amorphous SiO2 with 4.1 OH per nm², reaction O-H* + SiH(NMe2)3 → O-Si(NMe2)3* + H2 (first ligand exchange), 1.45 nm² cell by transition-state theory on r2SCAN+rVV10 (remark: this method missed its lab check on barriers; one patch of a glass that a learned potential made) => log10 of the rate constant of crossing the barrier in s⁻¹ (from the adsorbed state, 100 °C) -9.1, log10 of the rate constant of crossing the barrier in s⁻¹ (from the adsorbed state, 200 °C) -4.3, log10 of the rate constant of crossing the barrier in s⁻¹ (from the adsorbed state, 300 °C) -1.2, log10 of the rate constant of crossing the barrier in s⁻¹ (from the adsorbed state, 400 °C) 1.0
intermediate in the aqueous oxidation of the Si-Si bond of SiH2(OH)-SiH2F (a cluster model of silicon) by peracetic acid, 3 further explicit waters, etchant at 1 mol/L, multistep oxidation; at this point: with the bond whole by B3LYP-D4/C-PCM => Si-Si distance (bond to the leaving group) 2.354 Å
β-Si₃N₄ (space group P6₃/m, hexagonal), interstitial Hf diffusion, path: the lowest for long-range travel along one line, charge +2 by DFT-HSE06 (remark: the supercell may bias an open shell's anisotropy; not checked against measurements) => lowest principal value of the saddle's elastic dipole less the ground state's orientation average (positive if it expands the crystal) -6.2 eV, middle principal value of the saddle's elastic dipole less the ground state's orientation average (positive if it expands the crystal) -3.2 eV, highest principal value of the saddle's elastic dipole less the ground state's orientation average (positive if it expands the crystal) 6.3 eV
monoclinic HfO₂ (space group P2₁/c, monoclinic), Cr at the Hf position, charge 0, spin 1, about C1 symmetry, nucleus: Hf with 7 O at 2.05 to 2.26 Å, 3.28 Å from the atom with the most spin by DD-PBE0 on HSE06 geometries (remark: hardly checked against measurements for such a metal; the isotropic part lacks core polarization) => isotropic ¹⁷⁷Hf hyperfine coupling a 6.70 MHz, axial ¹⁷⁷Hf hyperfine coupling b (A∥ = a + 2b) 0.39 MHz
bare amorphous InGaZnO₄ substrate, C atom (bonded to 2 O and C) of intact adsorbed acetic acid, coverage = 0.86/nm2 by HSE06 ΔSCF on r2SCAN+rVV10 geometries (remark: its lab check passed, but had no case like this; one small patch, and a learned potential made the glass; at best metastable, as a reacted form is lower; less sure, as electrons probably drifted into a level that the hole pulls down) => core-level C 1s binding energy (from the vacuum level of the adsorbate-free surface, calibrated to one measured line) 295.12 eV
amorphous Si:H at 10 at.% H concentration (cell composition H₁₂Si₁₀₈), one NH3 molecule, at the limiting aperture of a single model cell, centered 1.01 Å from the closest atom of the undeformed glass, with a nearest contact of 1.89 Å from diffusant N to network Si by transition-state theory on r2SCAN+rVV10 (remark: not checked against measurements; a learned potential made the glass; bonds of the glass change; for the intact gas, which may also react with the glass; the gas only turns or shifts at the saddle; the barrier is only a lower bound for its path; a lower path may be missing; the top is approximate, as no saddle converged; uncertain by an order of magnitude or more; a real film may be far more permeable) => log10 of the permeability in mol/(m s Pa) (that cell's, dilute gas, 200 °C) -60.8, log10 of the permeability in mol/(m s Pa) (that cell's, dilute gas, 400 °C) -47.4
scission of surface-bound CH₂C(C)CCHCHC into surface-bound CCHCHC and CH₂CC on Ru(0001) by RPBE//rev-vdW-DF2 => activation barrier from the adsorbed reactant 0.55 eV
bare (0001) surface of α-Al₂O₃, surface Al atom (bonded to 3 O, and to N of the adsorbate; 0.4 Å above the adsorbate-free surface's top heavy atom) beside intact adsorbed benzotriazole, coverage = 0.73/nm2 by r2SCAN ΔSCF on r2SCAN+rVV10 geometries (remark: its lab check passed, but had no case like this; its calibration, in a metal, may not carry over) => core-level Al 2p3/2 binding energy (from the vacuum level of the adsorbate-free surface, calibrated to one measured line) 78.30 eV
diamond cubic Si, complex of interstitial C and interstitial C, charge -1, spin 1/2, about Cs symmetry, nucleus: C with 3 Si at 1.77 to 1.81 Å, part of the defect, 2.66 Å from the atom with the most spin by DD-PBE0 on HSE06 geometries => isotropic ¹³C hyperfine coupling a -1.40 MHz, axial ¹³C hyperfine coupling b (A∥ = a + 2b) -0.27 MHz, net spin on the atom (in its Voronoi cell) 0.001 electrons
clean Mo(110) surface, Al atom (bonded to 3 Cl, and to 2 Mo of the surface) of intact adsorbed AlCl3, coverage = 0.89/nm2 by PBEsol ΔSCF on r2SCAN+rVV10 geometries (remark: not checked against measurements; at best metastable, as a reacted form is lower) => core-level Al 2p3/2 binding-energy shift (relative to Al bonded to 3 Cl in gaseous AlCl3, after adding the adsorbate-free surface's work function) -4.06 eV
the reaction AlH3Br* → AlH3* + Br* on Al-terminated Al3Ti(110) by r2SCAN+rVV10//rev-vdW-DF2 (remark: this method puts whole depositions too far uphill) => reaction energy (each species adsorbed separately) 0.12 eV
initially clean Cu(100) after adsorption of 15.8 Br atoms per nm², reaction Br(g) → Br(surface), cell area 1.01 nm² by r2SCAN+rVV10 (remark: this method missed its lab check; a rebuilt layer, which a real surface needn't reach) => mean reaction energy (from zero up to this coverage) -2.57 eV
cluster of 3 Mg atoms on the clean Ti termination of TiN(111), adsorbed without reacting with the surface by RPBE (remark: the same calculation in r2SCAN+rVV10 missed its lab check; the slab's magnetism may be an artefact; the heaped form may be barely stable, or a saddle) => energy of the heaped or upright form less the flat-lying form 1.28 eV
the gas-phase reaction Hf(CH3O)(MeCp)2(CH3) + cyclo[NHSiH2NHSiH2] → Hf(cyclo[NSiH2NHSiH2])(CH3O)(MeCp)(CH3) + MeCpH, second reactant: a molecular model of a silazane ring of two Si; surface modeled: silicon nitride; MeCpH: 1-methylcyclopentadiene by PW6B95-D3(BJ)//ωB97X-D3(BJ) (remark: not checked against measurements; a structure keeps a stray imaginary mode) => activation enthalpy at 298 K (from separated reactants, singlet path) 109.5 kJ/mol
Si–Si bond cleavage in the silicon cluster model SiH₂(SiH₃)-SiH₃ by HF₂⁻ in the presence of NH₄⁺ in aqueous solution, 3 more waters included explicitly, 1 mol dm⁻³ etchant with its components already associated, proceeds associatively by ωB97M-V/SMD//B3LYP-D4 (remark: this method missed its lab check) => Gibbs energy barrier at 25 °C (largest rise from the reactants or any minimum reached first) 101.5 kJ/mol, log10 of the Eyring rate per bond in s⁻¹ (25 °C, 1 mol/L of preassociated etchant) -5.0